According to r2SCAN, Ni5Al [Pmmn] has a net magnetic moment μ of 0.33 μB/atom.

According to rSCAN, Ba2MgRhO6 [Fm-3m] (remark: not the ground state) has a net magnetic moment μ of 0.30 μB/atom.

According to PBEsol, trirutile WV2O6 (uniaxial ε_[100] = +1.5%, ε⊥ = 0) has a net magnetic moment μ of 0.40 μB/atom.

At the PBEsol level, PtCuF4 [Immm] shows a net magnetic moment μ of 0.08 μB/atom.

According to HSE06, Fe5CoRh2 [I4/mmm] ((001) plane strained biaxially by -2.25%, remaining dimensions unchanged) has a net magnetic moment μ of 2.39 μB/atom.

At the r2SCAN level, DyCu2Pb [Fm-3m] shows a net magnetic moment μ of 1.18 μB/atom.

At the PBEsol level, Fe5Ni4Si3 [Imm2] (Imm2 site ordering, fraction of unlike pairs = 50%) shows a net magnetic moment μ of 0.82 μB/atom.

According to HSE06, Hf5Mn4Cu [P4/mmm] (remark: doubtful: the run may have ended in a false, metastable or unconverged electronic or spin state) has a net magnetic moment μ of 0.67 μB/atom.

According to PBEsol, Am4AsP3 [Pm-3m] has a net magnetic moment μ of 3.00 μB/atom.

At the PBEsol level, L12 Ni3Pt shows a net magnetic moment μ of 0.59 μB/atom. In experiments on it, the saturation moment per atom is 0.38 μB (Cu3Au type (L1_2), ordered, annealed, ordered; extrapolated to 0 K).

According to r2SCAN, HfPdNiGa [F-43m] (fixed TiPdNiGa cell) has a net magnetic moment μ of 0.00 μB/atom.

According to HSE06+D3(BJ), VF4 [P2_1/c] (spins antiparallel between neighbouring (001) planes) has a net magnetic moment μ of 0.00 μB/atom.

At the LDA level, U2Pt2Sn [P4/mbm] shows a net magnetic moment μ of 0.67 μB/atom.

At the EV93 level, FeZn6 [Fm-3m] (+1% equibiaxial strain in (111)) shows a net magnetic moment μ of 0.18 μB/atom.

At the HSEsol level, URhSn5 [P4/mmm] shows a net magnetic moment μ of 0.36 μB/atom.

According to MS-B86bl, Tl2VCl5Br [I4mm] has a net magnetic moment μ of 0.11 μB/atom.

At the optB86b-vdW level, C15 PuNi2 [Fd-3m] shows a net magnetic moment μ of 1.68 μB/atom.

At the rMS-RPBEl level, VAu6Cu [P4/mmm] shows a net magnetic moment μ of 0.00 μB/atom.

According to PBEsol, SnVF5 [Immm] (ferromagnetically ordered) has a net magnetic moment μ of 0.29 μB/atom.

According to r2SCAN, Fe2Co2Pd5Au3 [Cm] has a net magnetic moment μ of 1.03 μB/atom.

At the PBEsol level, Li2MnCl4 [I-42m] (spins up-up-down) shows a net magnetic moment μ of 0.24 μB/atom.

At the TASK level, MnCo2Al2Ga2 [P4mm] shows a net magnetic moment μ of 0.47 μB/atom.

At the HSE12 level, Fe14AlGa [Cmmm] shows a net magnetic moment μ of 2.40 μB/atom.

According to LDA, CoPt6In [P4/mmm] (+1% equibiaxial strain in (001)) (remark: not the ground state) has a net magnetic moment μ of 0.37 μB/atom.

According to MS-PBEl, Cu2FeAlO4 [P-3m1] has a net magnetic moment μ of 0.44 μB/atom.

According to MS0, CrAu3 [Pm-3m] (spins parallel) has a net magnetic moment μ of 1.14 μB/atom.

At the PBEsol level, ZrPd2Co [P4/mmm] shows a net magnetic moment μ of 0.18 μB/atom.

According to r2SCAN, NiCo3 [P4/mmm] has a net magnetic moment μ of 1.58 μB/atom.

At the r2SCAN level, LaCrCl2F4 [I4/mmm] (ferromagnetically ordered) shows a net magnetic moment μ of 0.38 μB/atom.

According to mBEEF, WV2S4Se2 [P-6m2] has a net magnetic moment μ of 0.23 μB/atom.

At the r2SCAN level, NbMoPt6 [P4/mmm] shows a net magnetic moment μ of 0.38 μB/atom.

At the BEEF-vdW level, Mn4C2PSe [P-6m2] shows a net magnetic moment μ of 1.02 μB/atom.